| crystal | space group | case | theory | remark | result |
|---|---|---|---|---|---|
| 2H-MoS₂ | - | point defect N_S, 2H polytype, at the measured lattice, charge -1, C3v symmetry, local vibrational mode: the 2nd highest of 3, 2-fold degenerate | DFT (r2SCAN) | - | harmonic wavenumber shift Δν for ¹⁵N-for-¹⁴N substitution at the defect's nitrogen atom -17.0 cm-1 |
| GaN | - | Nᵢ-B_Ga complex, charge +2, Cs symmetry, local vibrational mode: the 2nd highest of 11 | DFT (r2SCAN) | - | harmonic vibrational frequency shift on substituting ¹⁰B for the defect's ¹¹B 36.5 cm-1 |
| InP | - | P_In-O_P complex, charge +3, C3v symmetry, local vibrational mode: the 2nd highest of 5 found about its light atoms, 2-fold degenerate | DFT (r2SCAN) | - | ν_harm(¹⁸O) − ν_harm(¹⁶O) for isotopic substitution of the defect O -1.8 cm-1 |
| HfO₂ | Pca2₁ | Si_Hf-C_O complex, charge +4, at a 4-fold site of O, C1 symmetry, local vibrational mode: the 3rd highest of 5 | DFT (r2SCAN) | its lab check passed, but had no case like this | Δω_harm (²⁸Si→³⁰Si at defect Si) -10.1 cm-1; harmonic isotopic shift on replacing ¹⁶O with ¹⁸O at a site 1.66 Å from the defect's Si -14.0 cm-1 |
| 4H-SiC | P63mc | B on Si's site next to B on Si's site, 4H polytype, charge -1, C1 symmetry, local vibrational mode: the 4th highest of 5, in a phonon gap | DFT (r2SCAN) | its lab check passed, but had no case like this | Δω_harm (¹¹B → ¹⁰B, both defect B atoms) 6.8 cm-1 |
| α-quartz GeO2 | P3121 | Si on Ge's site, charge 0, C2 symmetry, local vibrational mode: the 2nd highest of 10 | DFT (r2SCAN) | its lab check passed, but had no case like this; may lie within the host's longitudinal optical band | Δω_harm (²⁸Si→³⁰Si at defect Si) -6.9 cm-1 |